Compound	Space group	Case	Method	Remark	Result	measured
TiZr3S8	-	two-dimensional crystal	HISS	-	valence band maximum below the vacuum level 7.39 eV	-
CaIr2O6	P-31m	(11-20) surface, 7.9 Å film	HSE06 hybrid DFT	doubtful: this k-mesh is coarse for a metal	valence band maximum below the vacuum level 6.03 eV	-
Sc5SiS4	I4/m	(110) surface, 5.8 Å film	DFT (PBEsol)	-	workfunction 2.90 eV	-
trigonal Y2MgS3 (11-20)	P-3m1	slab thickness = 7.6 Å	DFT-LDA	-	calculated E_g 0.00 eV	-
tetragonal UNI	P4/nmm	two-dimensional crystal, 2-layer-thick film	rVV10	doubtful	near-Fermi-level density of states (DOS, window half-width ≈ 0.2 eV) 1.193 states/eV per atom; spin polarization near E_F 100 %	-
hexagonal Ni3PtCo3 (0001)	P6_3/m	slab thickness = 8.2 Å	r2SCAN meta-GGA	-	near-Fermi-level density of states (DOS, window half-width ≈ 0.2 eV) 0.974 states/eV per atom; spin polarization near E_F -70.05 %; largest single-site spin moment (m_max) 2.100 Bohr magnetons	-
tetragonal ZnSrAsF	P4/nmm	-	r2SCAN meta-GGA	-	formation energy from the elements -2.12 eV per atom	-
Ag9Cu	P4/m	(101) surface, 10.1 Å film	DFT-LDA	doubtful: it includes the strain energy of another functional's geometry	surface energy γ 1.63 J m⁻²	-
tetragonal Pd2Ti	I4/mmm	-	r2SCAN meta-GGA	-	unit-cell parameter a 3.248 angstrom; unit-cell edge length c 8.693 angstrom; ρ_calc 9.444 g/cc; average nearest-neighbor distance ⟨d_NN⟩ 2.672 angstrom; mean interatomic distance between titanium and its 14 nearest neighbouring atoms 2.880 angstrom	a = 3.24, c = 8.48 Å (MoSi2 type)
tetragonal In5TiSc4 (110)	P4/mmm	slab thickness = 8.8 Å	r²SCAN+rVV10	-	workfunction 3.93 eV	-
NiBaSi	-	(001)-cut slab, thickness t ≈ 8 Å (ordered-cell indices)	r2SCAN meta-GGA	-	near-Fermi-level density of states (DOS, window half-width ≈ 0.2 eV) 0.743 states/eV per atom	-
hexagonal GaNiZr (10-10)	P-62m	slab thickness = 11.8 Å	vdW-DF2	-	workfunction 4.13 eV	-
monoclinic Tl2Te3 (010)	C2/c	slab thickness = 6.5 Å	SG4	-	electron affinity 3.73 eV	-
K2MgH3F	Immm	(010) surface, 10.1 Å film	r²SCAN+D4	-	electron affinity 0.61 eV	-
cubic PtRuP (110)	F-43m	slab thickness = 11.8 Å	r2SCAN meta-GGA	-	calculated E_g 0.00 eV	-
rhombohedral Cu3Ag2Pt	R3m	-	PET-OMat-S (machine-learned potential)	-	atomic volume 14.6 Å³/atom	-
triclinic H2CuFe2As2O10	P-1	Sb substitutional on As, site fraction 1/4	WC	not the ground state; doubtful	total spin moment m_s of the cell 18 Bohr magnetons; largest single-site spin moment (m_max) 4.024 Bohr magnetons	-
orthorhombic FeSc3C3	Cmcm	-	DFT (PBEsol)	-	unit-cell parameter a 7.967 angstrom; unit cell dimension b 9.528 angstrom; unit-cell edge length c 4.638 angstrom	-
La2Pd5Pt3Al6	Pm	-	AM05	doubtful: it includes the strain energy of another functional's geometry	energy relative to the composition-weighted average of LaPt4Al3 and LaPd4Al3 in their R-3m forms 24.50 meV per atom	-
orthorhombic AuNaO2 (100)	Cmcm	slab thickness = 9.0 Å	r²SCAN+D4	-	electron affinity 3.81 eV	-
trigonal Al2Pt2LaMg (11-20)	P-3m1	slab thickness = 8.8 Å	MGGAC	-	calculated E_g 0.00 eV	-
orthorhombic Al2GaPdLa	Imm2	-	r2SCAN meta-GGA	-	unit-cell parameter a 4.325 angstrom; unit cell dimension b 4.405 angstrom; unit-cell edge length c 10.64 angstrom; ρ_calc 6.043 g/cc; average nearest-neighbor distance ⟨d_NN⟩ 2.644 angstrom; separation of the closest pair of atoms 2.469 angstrom	-
Mo2Ti3	-	(0001)-cut slab, film thickness ~9 Å, {111}-oriented with respect to the parent cubic axes, Mn in place of the outermost Ti	DFT (PBEsol)	-	near-Fermi-level density of states (DOS, window half-width ≈ 0.2 eV) 0.929 states/eV per atom	-
tetragonal Co5Pt4Mn	P4/m	-	N12	-	near-Fermi-level density of states (DOS, window half-width ≈ 0.4 eV) 1.445 states/eV per atom; spin polarization near E_F -33.41 %; largest single-site spin moment (m_max) 2.990 Bohr magnetons	-
Sn3GeSi2N8	R3m	neutral Si-on-N antisite (next to 1 Ge), 28-atom cell	r2SCAN meta-GGA	doubtful: the result may have an error that comes from the set-up or the analysis	mean radial shift ⟨Δr⟩ of the defect's first neighbours (negative if inward) 0.574 angstrom	-
Sc2Mn2Fe3CoC2	Fmmm	-	r2SCAN meta-GGA	doubtful	atomic volume 12.3 Å³/atom	-
hexagonal Ti2WC2Si	P6_3/mmc	As substitutional on Si, site fraction 1/8	HSE12s	-	near-Fermi-level density of states (DOS, window half-width ≈ 0.4 eV) 0.355 states/eV per atom	-
tetragonal In4ZnCa5 (110)	P4/mmm	slab thickness = 10.7 Å	r2SCAN meta-GGA	doubtful: the cells may differ in a second way, such as a distortion that only some of them made, so their differences needn't come from the stated change	surface energy γ 0.69 J m⁻²	-
ZrPd5Ag2	I4/mmm	-	DFT (PBEsol)	-	near-Fermi-level density of states (DOS, window half-width ≈ 0.2 eV) 0.329 states/eV per atom; shear modulus (VRH average) 66.05 GPa; Hill-averaged Young's modulus 175.6 GPa; elastic stiffness c11 238.5 GPa; elastic stiffness c12 127.8 GPa; elastic stiffness c13 147.0 GPa	-
trigonal Cu4Zr3Ge2	P31m	Pt substitutional on Cu (9-fold site), site fraction 1/12	AM05	doubtful: it includes the strain energy of another functional's geometry	substitutional energy -1.05 eV	-
A15 V3Ge	-	Sb substitutional on Ge, site fraction 1/8	HSE06 hybrid DFT	-	near-Fermi-level density of states (DOS, window half-width ≈ 0.4 eV) 0.812 states/eV per atom	-
monoclinic GaZr2SeS3	C2/m	-	BLYP	doubtful: it includes the strain energy of another functional's geometry	energy relative to the composition-weighted average of Zr2GaSe4 and Zr2GaS4 in their P2/m forms 3.379 meV per atom	-